DFT results

According to HSE06 on r2SCAN geometries, an O atom (bonded to 3 Ga at 1.83 to 1.95 Å) in underdense amorphous InGaZnO4 of density 5.24 g/cm³ (sample 1, generated by quenching, no defect introduced) (remark: such values missed their lab check; a learned potential made the glass) has an oxygen-17 quadrupolar coupling C_Q of 4.33 MHz.
According to r2SCAN with semicore states, an O atom (bonded to 2 Ga and 1 Zn at 1.86 to 1.98 Å) (the lower in coupling of 2 such) in amorphous phase of In-Ga-Zn-O with 1:3:2 cation stoichiometry (sample 4, generated by quenching, no defect introduced) (remark: such values missed their lab check; a learned potential made the glass) has an oxygen-17 quadrupolar coupling C_Q of 3.70 MHz.
At the HSE06 on r2SCAN geometries level, an O atom (bonded to 3 Ga; 2.10 Å from the defect) at an O vacancy holding two H (charge +2; as one H on metal and a hydroxyl; the missing O was bonded to 3 Ga; nearest metals Ga at 1.6 Å, Ga at 2.0 Å, Ga at 2.7 Å, Ga at 3.4 Å and Ga at 3.4 Å) in amorphous Ga-Zn oxide (Ga:Zn = 2:1) (remark: such values missed their lab check; a learned potential made the glass; includes a lasting rearrangement of the glass) shows an oxygen-17 quadrupolar coupling C_Q of 5.90 MHz.
According to r2SCAN, an O atom (neighbours Ga at 1.85 Å (which has 4 O), In at 2.09 Å (4 O), In at 2.11 Å (3 O); 3.23 Å from the defect) at an O vacancy holding one H (charge -1; as H on metal; the missing O was bonded to 3 In; nearest metals In at 2.1 Å, In at 2.1 Å, In at 3.1 Å, In at 3.6 Å and Ga at 3.7 Å) in amorphous phase of In-Ga-Zn-O with 10:1:1 cation stoichiometry (remark: such values missed their lab check; a learned potential made the glass; it may ionize in a larger cell; metals trap two of the electrons, and in HSE06 such forms are almost never as stable as charge +1; includes a lasting rearrangement of the glass) has an oxygen-17 quadrupolar coupling C_Q of 6.28 MHz and an EFG tensor asymmetry of 0.57.